First-principles data

Crystal, Functional, Equivalent oxide thickness [nm]
"3-fold coordinated fluorine atom in a 4 nm HfO2 dielectric (1.205 nm SiO2 underlayer, +0.4 V dipole)", PBEsol, 2.11